Computed values

We ran r²SCAN+rVV10 on CaAgScTe3 (P21/m) and found that its stiffness coefficient c44 is 24.6 GPa, its stiffness coefficient c55 is 17.9 GPa, its stiffness coefficient c66 is 32.5 GPa, its stiffness coefficient c15 is -7.2 GPa, its stiffness coefficient c25 is -0.3 GPa and its stiffness coefficient c35 is 4.8 GPa. We ran DFT-r2SCAN on orthorhombic TaRhAu (Imm2) and found that its ratio of absorption cross-section to particle volume for a small sphere suspended in water at wavelengths of 400 to 700 nm is 6.3 μm²/μm³ and its ratio of absorption cross-section to particle volume for a small sphere suspended in water at wavelengths of 700 to 1350 nm is 4.5 μm²/μm³. When tetragonal ScB4 (P4/mbm) is calculated with DFT-r2SCAN, the shortest B–B bond length is 1.58 Å and the distance between the nearest scandium and boron atoms is 2.66 Å. When Tl2PtNp3O12 (R-3m) is calculated with DFT-r2SCAN, the formation energy per atom is -2.23 eV/atom. We ran DFT-r2SCAN on In2O3 (Pbcn) and found that its avg. Bader charge (In) is 1.95 e and its avg. Bader charge (O) is -1.30 e. We ran DFT-r2SCAN on cubic GeV4Se4S4 (F-43m) and found that its partial DOS of Ge 4s states at EF per eV and Ge atom is 0.23, its partial DOS of Ge 4p states at EF per eV and Ge atom is 0.13, its partial DOS of V 3d states at EF per eV and V atom is 0.88, its partial DOS of Se 4p states at EF per eV and Se atom is 0.14 and its partial DOS of S 3p states at EF per eV and S atom is 0.11. When monoclinic K5NbO5 (C2/c) is calculated with DFT-HSE06, the computed band-gap energy is 4.18 eV. When orthorhombic CuAu5Zn6 (Immm) is calculated with DFT-r2SCAN, the spectral width of the hyperbolic regime is 0.00 eV and the absorptive part ε2 of the interband dielectric function averaged from 800 to 2500 nm is 18.